Simulation summary

N-site C (CN) in Zr2ON2 (space group C2/m, #12) was studied in r2SCAN meta-GGA, where its acceptor-related photoluminescence bandwidth (room temperature) equals 0.46 eV.